We ran r2SCAN on hexagonal ScTiZr (space group P-6m2) and found that its colour parameter L* is 80, its CIE a* is 0.00, its b* coordinate in CIELAB colour space is 3 and its colour coordinate C* (CIELAB) is 3.